When Mo₃Al₂GeSi₃ (C2) is calculated with HSE06 hybrid DFT, the calculated band gap is 0.00 eV.
When La₃Bi₁₃Ti₁₂O₄₈ (P1) is calculated with HSE06 hybrid DFT, the calculated band gap is 3.76 eV.
We ran r2SCAN meta-GGA on GdNiSb₂ (P4/nmm) and found that its width of the energy range where the principal components of Re ε differ in sign is 0.00 eV and its absorptive part ε_2 of the interband dielectric function averaged from 800 to 2500 nm is 36.
We ran r2SCAN meta-GGA on RbTl₂PaSe₄ (P2/m) and found that its r²SCAN bandgap excluding SOC is 0.70 eV.
We ran r2SCAN meta-GGA on BaAg₂GaS₄ (I222) and found that its D(E_F) is 0.43 per eV per atom.
When SrGa₂GeO₆ (C2/c) is calculated with HSE06 hybrid DFT, the calculated band gap is 4.30 eV.
We ran r2SCAN meta-GGA on 2H-aluminum phosphide and found that its mean Bader charge on aluminum atoms is 2.19 e and its mean Bader charge on phosphorus atoms is -2.19 e.
In experiments on TlErTe2 (R-3m), the density is 7.58 g/cm³ (α-NaFeO2 type, X-ray density). We ran r²SCAN+rVV10 on TlErTe2 (R-3m) and found that its shear elastic modulus is 22.8 GPa, its Young's modulus is 56.8 GPa, its Poisson's ratio (μ) is 0.25, its volumetric mass density is 7.78 g/cm^3, its modulus of hydrostatic compression is 37.2 GPa and its universal anisotropic index is 1.3.
We ran r2SCAN meta-GGA on Sr₆Gd₂Al₄O₁₅ (C2) and found that its E_form is -3.31 eV/atom.
When Ba₂Ti₃O₈ (C2/m) is calculated with r2SCAN meta-GGA, the V_zz at the Ba nucleus is -22.7 ×10²¹ V/m², the EFG asymmetry parameter η at the Ba site is 0.31, the unsigned quadrupole coupling constant (QCC) of Ba is 129 MHz and the highest zero-field quadrupole resonance frequency of the Ba nuclei is 65.8 MHz.
When CuPaS₃ (Cmcm) is calculated with r2SCAN meta-GGA, the mean Cu Bader volume is 12.9 Å³, the mean Pa Bader volume is 18.0 Å³ and the mean S Bader volume is 23.2 Å³.
We ran r2SCAN meta-GGA on Rb₃Cd₂O₄ (C2/m) and found that its magnetization is 0.061 T and its spin polarization at E_F is -100 %.
When Sc₂Pt₄GaAl (P-3m1) is calculated with r2SCAN meta-GGA, the d_NN(Pt–Al) is 2.57 angstrom, the d_NN(Pt–Ga) is 2.58 angstrom and the d_NN(Sc–Pt) is 2.81 angstrom.
We ran r²SCAN+U+rVV10 on CuFeI₂Br₂ (P1) and found that its electron band mass is 11.00 m_e.
When C₁₄H₂₆CoO₂₀S₂ (P-1) is calculated with r²SCAN+U+rVV10, the magnetization M is 0.05 μB/atom.
We ran r²SCAN+rVV10 on La₅P₄S (I4/mmm) and found that its mean Bader charge on lanthanum atoms is 1.69 e, its mean Bader charge on phosphorus atoms is -1.75 e and its mean Bader charge on sulfur atoms is -1.46 e.
When Ba₃Fe₂PtO₉ (P6₃mc) is calculated with r²SCAN+U, the bulk modulus divided by modulus of rigidity is 2.03, the P-wave velocity V_P is 5.40 km s⁻¹, the shear sound velocity is 2.94 km s⁻¹, the average elastic wave velocity v_m is 3.28 km s⁻¹, the θ_D is 413 K and the minimum lattice thermal conductivity is 1.1 W/(m·K).
When BiIn₂CrO₆ (R3) is calculated with r²SCAN+U, the VB1–VB2 splitting in the spin channel of the VBM is 0.12 eV.
We ran r2SCAN meta-GGA on Fe2Ni3Pd3 (Pmmm) and found that its shear elastic modulus is 82.3 GPa, its Young's modulus is 216 GPa, its Poisson's ratio (μ) is 0.31, its volumetric mass density is 9.93 g/cm^3, its modulus of hydrostatic compression is 194 GPa and its universal anisotropic index is 0.61.
We ran r2SCAN meta-GGA on Sc₃HfNi₈ (R3m) and found that its CIELAB lightness L* is 84, its color coordinate a* is 3, its b* is 7 and its C* is 7.
We ran r2SCAN meta-GGA on Ba₂Pd₆GaSb (R-3m) and found that its unsigned quadrupole coupling constant (QCC) of Pd is 168 MHz, its highest zero-field quadrupole resonance frequency of the Pd nuclei is 46.2 MHz, its V_zz at the Ga nucleus is -16.1 ×10²¹ V/m², its EFG asymmetry parameter η at the Ga site is 0.00, its unsigned quadrupole coupling constant (QCC) of Ga is 66.7 MHz and its highest zero-field quadrupole resonance frequency of the Ga nuclei is 33.4 MHz.
We ran r²SCAN+U on Fe₂Sc₂O₇ (Fd-3m) and found that its reflectance at 450 nm is 26 %, its reflectance at 550 nm is 17 %, its reflectance at 633 nm is 18 % and its reflectance at 650 nm is 18 %.
When LiZnGe (P-6m2) is calculated with r2SCAN meta-GGA, the shear elastic modulus is 38.7 GPa, the Young's modulus is 95.4 GPa, the Poisson's ratio (μ) is 0.23, the volumetric mass density is 4.99 g/cm^3, the modulus of hydrostatic compression is 57.7 GPa and the universal anisotropic index is 0.44.
When CsCuScBr₆ (P1) is calculated with HSE06 hybrid DFT, the calculated band gap is 1.90 eV.